Formula & Space group & System & Method & Remark & Result \\
\hline
Hf$_2$Nb$_2$VC$_5$ & R3m, No. 160 & Ti dopant on a vanadium site, 1 in 4 & HSE12 & - & density of states within about 0.4 eV of the Fermi energy 0.231 states/eV per atom \\
TaNbC & P3m1 & V substituting for Nb, 16.7% V & HSE06 & - & density of states within about 0.4 eV of the Fermi energy 0.236 states/eV per atom \\
Mn$_2$Co$_5$Ni & I4/mmm, No. 139 & - & r2SCAN+rVV10 & - & density of states within about 0.4 eV of the Fermi energy 0.835 states/eV per atom; DOS spin polarization near E$_F$ -55.13 %; largest single-site spin moment (m$_{max}$) 3.492 Bohr magnetons \\
ScCoBN & P4/nmm, No. 129 & neutral missing N atom, 32-atom cell & PBEsol & - & density of states within about 0.4 eV of the Fermi energy 0.421 states/eV per atom \\
AlB2-type chromium diboride & - & Sb dopant on a Cr site, 1 in 8 & r²SCAN & - & density of states within about 0.4 eV of the Fermi energy 0.337 states/eV per atom; DOS spin polarization near E$_F$ 48.67 %; net spin magnetisation per cell 15.78 Bohr magnetons; largest single-site spin moment (m$_{max}$) 2.570 Bohr magnetons \\
scandium monotelluride & P6$_3$/mmc, No. 194 & Cl dopant on a Te site (site 2 of 2), 1 in 16 & PBEsol+SOC & - & density of states within about 0.4 eV of the Fermi energy 0.707 states/eV per atom \\
Y2MnAuC & P4/mmm & - & SOGGA & - & density of states within about 0.4 eV of the Fermi energy 0.666 states/eV per atom; largest single-site spin moment (m$_{max}$) 2.828 Bohr magnetons \\
SrMg2Pd & Cmcm & neutral H interstitial, 32-atom cell & HSE06 & - & density of states within about 0.4 eV of the Fermi energy 0.455 states/eV per atom \\
LuFe$_4$Al$_8$ & I4/mmm, No. 139 & neutral missing Fe atom, 26-atom cell & PBEsol & - & density of states within about 0.4 eV of the Fermi energy 0.588 states/eV per atom; DOS spin polarization near E$_F$ -17.93 %; net spin magnetisation per cell 7.322 Bohr magnetons; largest single-site spin moment (m$_{max}$) 1.578 Bohr magnetons \\
Y$_8$PtSe$_3$S$_4$ & R$\bar{3}$m, No. 166 & neutral B interstitial defect, 32-atom cell & HSE06 & - & density of states within about 0.4 eV of the Fermi energy 0.356 states/eV per atom \\
PtPd14Cu & Amm2 & - & r2SCAN+rVV10 & - & density of states within about 0.4 eV of the Fermi energy 1.562 states/eV per atom \\
AuCu$_4$ & C2/m, No. 12 & neutral missing Cu atom, 30-atom cell & HSE06 & - & density of states within about 0.4 eV of the Fermi energy 0.223 states/eV per atom \\
Y$_2$ZrP$_3$ & I4/mmm, No. 139 & - & HSE06 & doubtful: the average over energy may be far from the value at the Fermi level itself, and can even change the other way & density of states within about 0.4 eV of the Fermi energy 0.242 states/eV per atom \\
Ca$_5$Cu$_2$In & Fmmm, No. 69 & Zn dopant on an In site, 1 in 4 & HSE06 & - & density of states within about 0.4 eV of the Fermi energy 0.524 states/eV per atom \\
Co8Pt & I4/mmm & - & r²SCAN & - & density of states within about 0.4 eV of the Fermi energy 0.802 states/eV per atom; DOS spin polarization near E$_F$ -66.41 %; largest single-site spin moment (m$_{max}$) 1.992 Bohr magnetons \\
YPtAl & Pnma, No. 62 & - & vdW-DF2 & - & density of states within about 0.4 eV of the Fermi energy 0.558 states/eV per atom \\
Au$_2$Cu & I4/mmm, No. 139 & Ga dopant on an Au site, 1 in 18 & HSE06 & - & density of states within about 0.4 eV of the Fermi energy 0.253 states/eV per atom \\
Fe$_3$Ir & Fm$\bar{3}$m, No. 225 & Co dopant on a Fe site (next to 8 Fe), 1 in 24 & PBEsol & - & density of states within about 0.4 eV of the Fermi energy 0.895 states/eV per atom; DOS spin polarization near E$_F$ -3.57 %; net spin magnetisation per cell 69.52 Bohr magnetons; largest single-site spin moment (m$_{max}$) 2.761 Bohr magnetons \\
Ca2PdIn & P4/mmm & Pb substituting for In, 1 in 8 & r2SCAN+SOC & - & density of states within about 0.4 eV of the Fermi energy 0.473 states/eV per atom \\
Hf$_2$Zr$_2$NbS$_{10}$ & P3m1, No. 156 & neutral missing S atom (site 8 of 10), 45-atom cell & HISS & - & density of states within about 0.4 eV of the Fermi energy 0.286 states/eV per atom \\
Pd$_6$Sb$_2$P & P31m, No. 157 & neutral missing Pd atom (12-fold site), 27-atom cell & r²SCAN & - & density of states within about 0.4 eV of the Fermi energy 0.507 states/eV per atom \\
La$_2$H$_5$ & I4$_1$/amd, No. 141 & neutral native H interstitial, 28-atom cell & HSE06 & - & density of states within about 0.4 eV of the Fermi energy 0.118 states/eV per atom \\
PdTe$_5$ & P2/m, No. 10 & - & vdW-DF3-opt1 & - & density of states within about 0.4 eV of the Fermi energy 0.436 states/eV per atom \\
HfZrSe$_2$Te$_2$ & P$\bar{3}$m1, No. 164 & Sb dopant on a Se site (next to 3 Hf), 1 in 16 & MS-B86bl & - & density of states within about 0.4 eV of the Fermi energy 0.220 states/eV per atom \\
CaZnIn & Pnma, No. 62 & neutral In antisite on the Zn site, 24-atom cell & r2SCAN+SOC & - & density of states within about 0.4 eV of the Fermi energy 0.364 states/eV per atom \\
Pd$_2$AgSn & P4/mmm, No. 123 & - & PBEsol & - & density of states within about 0.4 eV of the Fermi energy 0.460 states/eV per atom \\
Hg$_2$SnSiAs$_4$ & Fmm2, No. 42 & - & r²SCAN & - & density of states within about 0.4 eV of the Fermi energy 0.145 states/eV per atom \\
Sc8C3Se4O & R-3m & S substituting for Se (site 1 of 2), 1 in 8 & LDA & - & density of states within about 0.4 eV of the Fermi energy 0.287 states/eV per atom \\
K$_2$TaSnO$_6$ & Fm$\bar{3}$m, No. 225 & Ge dopant on a Sn site, 1 in 4 & vdW-DF-cx & - & density of states within about 0.4 eV of the Fermi energy 0.463 states/eV per atom \\
Ta$_5$Al$_3$C & P$\bar{3}$1m, No. 162 & In dopant on an Al site, 1 in 18 & HISS & - & density of states within about 0.4 eV of the Fermi energy 0.257 states/eV per atom \\
Ta4AlGe & I422 & neutral Ta vacancy, 24-atom cell & r²SCAN & - & density of states within about 0.4 eV of the Fermi energy 0.538 states/eV per atom \\
Y$_3$Bi$_2$S & P$\bar{3}$m1, No. 164 & Mo dopant on a Bi site, 1 in 8 & r²SCAN & - & density of states within about 0.4 eV of the Fermi energy 0.338 states/eV per atom \\